## bare (0001)-oriented ruthenium surface, S atom (bonded to 2 H, and to 2 Ru of the surface) of intact adsorbed H2S, coverage = 0.99/nm2
RPBE ΔSCF on r²SCAN+rVV10 geometries results
remark: at best metastable, as a reacted form is lower
S 2p3/2 core-level binding energy (CLBE, Fermi-level reference, aligned to one measured peak): 164.17 eV

## amorphous indium gallium zinc oxide with an atomic ratio of In:Ga:Zn = 1:4:1, O atom (bonded to 1 In and 2 Ga; 3.11 Å from the defect) at an O vacancy (charge +2; the missing O was bonded to 3 Ga; nearest metals Ga at 2.0 Å, Ga at 2.1 Å, Ga at 2.2 Å, Ga at 2.9 Å and Ga at 3.5 Å)
HSE06 on r²SCAN geometries results
remark: such values missed their lab check; a learned potential made the glass; includes a lasting rearrangement of the glass
C_Q (e²qQ/h) of ¹⁷O: 4.39 MHz

## the Σ9 (114)[1-10] symmetric tilt grain boundary in bcc W
RPBE results
remark: not checked against measurements
W_sep: 4.78 J/m^2

## CN adsorbed on Rh(111) with an N precoverage of 6.0 nm⁻², surface cell area 1.01 nm²
RPBE//rev-vdW-DF2 results
remark: the same calculation in rev-vdW-DF2 missed its lab check on clean surfaces; the layer has a lower arrangement that the search missed
reaction energy to form it from the gases CH4, NH3 and H2: 3.28 eV
E_ads − E_ads(clean surface), positive if weaker: 0.45 eV

## gadolinium-doped Hf0.5Zr0.5O2 in the polar Pca2_1 phase, Gd on 6.25% of cation sites with compensating V_O on 1.56% of O sites, (001)-oriented film at +1% biaxial strain, single Hf15Zr15Gd2O63 special quasirandom structure
r2SCAN meta-GGA results
remark: not checked against measurements
unit-cell dimension a: 5.337 Å
unit-cell dimension along the b axis: 5.121 Å
unit-cell dimension along the c axis: 5.081 Å

## beta-silicon nitride, pair made of carbon incorporated on the nitrogen sublattice and germanium incorporated on the silicon sublattice, charge 0, spin 1/2, on the N site with 3 Si at a mean 1.73 Å, about Cs symmetry, nucleus: N with 3 Si at 1.73 Å, 2.88 Å from the atom with the most spin, mean of 2 alike
DD-PBE0 on HSE06 geometries results
¹⁴N isotropic hyperfine coupling constant: 2.33 MHz
axial part b of the ¹⁴N hyperfine interaction (A∥ = a_iso + 2b): 0.83 MHz
quadrupolar coupling constant C_Q for nitrogen-14: -2.28 MHz
site spin magnetisation (Voronoi-cell integration): 0.012 electrons

## Ni3Si (Pm-3m), H migration by the interstitial mechanism, no tunneling
r²SCAN+rVV10 + harmonic transition-state theory on rescaled r²SCAN geometries and vibrations results
remark: not checked against measurements
base-10 logarithm of the diffusivity D (m²/s) at 100 °C: -24.1
base-10 logarithm of the diffusivity D (m²/s) at 400 °C: -15.7
base-10 logarithm of the diffusivity D (m²/s) at 800 °C: -11.7
Arrhenius activation energy E_a of diffusion at 400 °C: 1.41 eV
log10 D_0 (D_0 in m²/s, T = 400 °C): -5.1

## amorphous In2O3 (a-In2O3), In atom (neighbours O at 2.08, 2.16, 2.17, 2.21 and 2.26 Å; H at 1.98 Å; nearest metal In at 3.30 Å; 1.98 Å from the defect) at an O vacancy holding one H (charge +1; as H on metal; the missing O was bonded to 3 In; nearest metals In at 2.0 Å, In at 2.2 Å, In at 2.5 Å, In at 3.2 Å and In at 3.7 Å)
r2SCAN meta-GGA results
remark: such values missed their lab check, which had only other elements; a learned potential made the glass
¹¹⁵In quadrupole coupling C_Q (eQV_zz/h): 162 MHz
asymmetry η_Q of the quadrupole coupling tensor: 0.59

## one N atom replacing one O atom in amorphous In-Ga-Zn oxide (In:Ga:Zn atomic ratio 3:1:2), nearest neighbors of the original O atom: Ga (1.88 Å), Zn (1.98 Å), In (2.11 Å), In (2.27 Å)
HSE06 (relaxed in HSE06) results
remark: a learned potential made the glass; not checked against measurements, and a related check on crystals missed; one site in one model; may include the glass's own relaxation; a lower form of another sort isn't counted
donor ionization energy (+/0): 0.47 eV
transition level ε(0/-) measured down from the CBM: 1.43 eV
transition level ε(+/0) measured from the VBM: 1.75 eV
acceptor ionization energy (0/-): 0.79 eV

## an isolated pair of neutral P and K atoms, lowest electronic state found, positive if the K end is positive
scalar-relativistic r²SCAN results
electric dipole moment μ(r = 1 Å): 3.40 D
electric dipole moment μ(r = 1.1 Å): 3.80 D
electric dipole moment μ(r = 1.2 Å): 4.24 D
electric dipole moment μ(r = 1.3 Å): 4.66 D
electric dipole moment μ(r = 1.4 Å): 5.05 D
electric dipole moment μ(r = 1.5 Å): 5.37 D

## gaseous SiHEt2, name: diethylhydridosilicon
ωB97M-V//ωB97X-D3(BJ) results
remark: not checked against measurements
vertical ionisation energy (VIE): 7.34 eV
adiabatic IE: 6.35 eV
vertical electron affinity: 0.50 eV
first VDE of the corresponding monoanion: 1.58 eV

## Mg-doped wurtzite ZnO with Mg on 50% of cation sites, (0001) film, ε_xx = ε_yy = -1%, single SQS cell (Zn24Mg24O48), single ferroelectric domain
r2SCAN meta-GGA results
remark: not checked against measurements
e33: 1.31 C m⁻²
e31: -0.67 C m⁻²
e15: -0.50 C m⁻²
e31,eff of a substrate-clamped thin film: -1.33 C m⁻²

## cubic yttrium oxide, nitrogen incorporated on the oxygen sublattice, charge +2, spin 1/2, about C1 symmetry, nucleus: Y with 6 O at 2.16 to 2.56 Å, 3.43 Å from the atom with the most spin, mean of 2 alike
DD-PBE0 on HSE06 geometries results
remark: the isotropic part lacks core polarization
⁸⁹Y Fermi contact coupling a_iso: -4.38 MHz
A_dip(⁸⁹Y) (A∥ = A_iso + 2A_dip): -0.75 MHz

## gaseous C5Me5, name: pentamethylcyclopentadienyl radical
r²SCAN-D4//ωB97X-D3(BJ) results
remark: this method's mean absolute error is over its lab check's limit
adiabatic electron affinity EA_ad: 1.16 eV

## molecule of O2 occupying an interstice in an amorphous oxide of In and Zn in the atomic ratio 1:1, at a site beside a void where it rests at charge 0 as a triplet O2 molecule, with O bonded to Zn at 2.39 Å, and O bonded to Zn at 2.46 Å, Fermi level at the conduction band minimum, against O2 gas
r2SCAN meta-GGA results
remark: a learned potential made the glass; not checked against measurements, and a related check on crystals missed; without dispersion; one site in one model
defect formation energy, q = 0: 0.86 eV
defect formation energy, q = -1: 0.55 eV

## reaction Hf(OH)4(g) → Hf(OH)3(g) + OH(g)
CCSD(T)//ωB97X-D3(BJ) results
remark: not checked against measurements
0 K bond dissociation energy: 5.65 eV

## sublimation 1/2 In2(OtBu)6(s) → InC12H27O3(g), molecular crystal, space group P-1, 1 formula unit per primitive cell, an ordered model of a disordered crystal
rev-vdW-DF2 results
remark: this method missed its lab check on differences between like compounds; probably too high, as the crystal has no thermal expansion or disorder; a very soft mode may overstate the entropy and pressure
solid-to-vapor entropy change at 1 bar and 298 K: 242 J/(mol K)

## amorphous indium gallium zinc oxide with an atomic ratio of In:Ga:Zn = 1:3:2, In atom (bonded to 4 O; to 5 O without the defect; 3.51 Å from the defect) at an O vacancy holding two H (charge 0; as two H on metals; the missing O was bonded to 2 In, 1 Ga and 1 Zn; nearest metals In at 1.6 Å, Ga at 1.8 Å, Zn at 2.7 Å, In at 3.3 Å and Ga at 3.8 Å)
HSE06 on r²SCAN geometries results
remark: such values missed their lab check, which had only other elements; a learned potential made the glass; the structure isn't a minimum in HSE06; includes a lasting rearrangement of the glass
¹¹⁵In quadrupole coupling C_Q (eQV_zz/h): -144 MHz

## two-atom system of uncharged Pd and Cs in free space, head-on impact, CM-frame energies, lowest electronic state obtained
scalar-relativistic ωB97M-V results
remark: not checked against measurements
distance of closest approach r_0 at E = 1000 eV: 0.725 Å
distance of closest approach r_0 at E = 3000 eV: 0.524 Å

## reaction Co(iPr-dad)2* → Co(iPr-dad)* + iPr-dad* on Al/Co-terminated CoAl(110), iPr-dad: 1,4-diisopropyl-1,4-diazabutadiene
optB88-vdW//rev-vdW-DF2 results
remark: this method puts whole depositions too far uphill
reaction energy for separately adsorbed reactants and products: -2.17 eV

## aqueous cleavage of the Si-F bond of Si(OSiH3)3-F (a cluster model of fluorinated SiO2) by water, associative reaction in pure water with 3 more waters included explicitly
ωB97M-V/SMD//B3LYP-D4 results
remark: this method missed its lab check; in ωB97M-V/SMD it lies below a neighboring minimum, so is no barrier from that side
G(TS3, H transfer) − G(isolated reactants) at 25 °C: 55.4 kJ/mol

## Cl occupying a Ru site at the coincidence-site-lattice Σ9 (221)[1-10] symmetric tilt boundary in CsCl-type RuAl, one segregated atom for every 0.80 nm² of boundary
DFT (PBEsol) results
remark: not checked against measurements; the solute relaxes over 1 Å off that site
solute segregation energy to the energetically preferred site from a substitutional site in bulk RuAl (negative if bound): -1.67 eV

## a-SiCN:H with 39 at.% H (modeled as Si36N22C28H54), reaction Si-CH3 + H2 → Si-H + CH4 of one molecule with one Si-CH3 bond, at one 1.87 Å bond taken as typical, where the attacked silicon bonds to 1 H and 3 C and the departing carbon to 3 H and 1 Si, making angles of 105°, 113° and 114° with the bond
rev-vdW-DF2 on r²SCAN+rVV10 geometries results
remark: not checked against measurements; the glass is a bond-switching model
energy of the unreacted molecule adjacent to the bond vs. the isolated molecule and guest-free glass: -0.15 eV

## germanium (Fd-3m), constant hydrostatic P = 8 GPa, tension ∥ [100], other σ_ij relaxed, σ and ε referenced to the state under P alone
r2SCAN meta-GGA results
transverse strain along [010] at 1% tensile strain: -0.3 %
transverse strain along [010] at 2.5% tensile strain: -0.8 %
transverse strain along [010] at 5% tensile strain: -1.5 %
transverse strain along [010] at 7.5% tensile strain: -2.1 %
transverse strain along [010] at 10% tensile strain: -2.7 %
transverse strain along [010] at 12.5% tensile strain: -3.2 %